Simulation summary

compound	system	method	remark	result
amorphous SiO2 with 4.1 OH per nm²	band of the rock of CH3 bonded to Si (the highest in wavenumber of 3 such; 3 modes per cell) at the reacting site after the step O-H* + SiMe3(OEt) → O-SiMe3* + EtOH, 1.5 nm² cell	r2SCAN+rVV10	one small patch, and a learned potential made the glass; the product may have lower forms	share of the named motion in the band 75 %
Pca2₁ Hf₀.₅Zr₀.₅O₂ with 6.25% Er on cation sites, compensated by vacancies on 1.56% of O sites	(001) thin film under +2% biaxial strain, one quasirandom Hf₁₅Zr₁₅Er₂O₆₃ supercell	DFT-LDA	not checked against measurements	mean static permittivity (at fixed strain) 24.6; static permittivity normal to the film (at fixed strain) 25.1; mean optical permittivity 5.25; static permittivity along the long axis a (at fixed strain) 21.3; static permittivity along b (at fixed strain) 27.3; static permittivity along the polar axis c (at fixed strain) 25.1
SiF3N(CH3)2 adsorbed on Si-terminated Mo3Si(110)	-	rev-vdW-DF2	-	zero-point energy change on adsorption 0.02 eV; net Bader charge on the adsorbate -0.02 e; work function change on adsorption (one adsorbate per 1.35 nm²) -0.48 eV; highest harmonic wavenumber of the adsorbate 3022 cm-1
gas-phase dissociation CuCl(thf) → Cu(thf) + Cl	thf: tetrahydrofuran	ωB97M-V//ωB97X-D3(BJ)	not checked against measurements	bond dissociation energy at 0 K 4.90 eV
In-Zn-O in the amorphous phase (In:Zn at. ratio 1:3)	In atom (bonded to 6 O; 3.65 Å from the defect) at an O vacancy holding one H (charge -1; as H on metal; the missing O was bonded to 2 In and 2 Zn; nearest metals Zn at 1.8 Å, In at 2.0 Å, In at 2.3 Å, Zn at 2.4 Å and Zn at 3.3 Å)	LAK on r2SCAN geometries	such values missed their lab check, which had only other elements; a learned potential made the glass; it may ionize in a larger cell; metals trap two of the electrons, and in HSE06 such forms are almost never as stable as charge +1	quadrupole coupling C_Q of ¹¹⁵In 111 MHz
CH3NH adsorbed on Si-terminated ZrSi2(021) (axes c < a < b)	-	rev-vdW-DF2	-	net Bader charge on the adsorbate -0.74 e; work function change on adsorption (one adsorbate per 0.92 nm²) -0.60 eV; highest harmonic wavenumber of the adsorbate 3293 cm-1
clean (0001)-oriented α-Al₂O₃ slab	reaction Al(acac)3* + 3 H* (on O) → Al vacancy holding 3 H + Al(acac)3(g) at a top Al atom (originally bonded to 3 O), 1.37 nm² slab cell	ωB97M-V//r2SCAN+rVV10	not checked against measurements; a state may be metastable; crowded by its periodic images	desorption energy of the etch product 4.79 eV
wurtzite Al₀.₇₅Sc₀.₂₅N doped with 8.33% Gd on the cation sites	cell relaxed to zero stress, single Al₃₂Sc₁₂Gd₄N₄₈ SQS, all units switched together via the layered hexagonal phase	DFT-LDA	-	spontaneous polarization (half the charge switched along c) 109.1 μC/cm²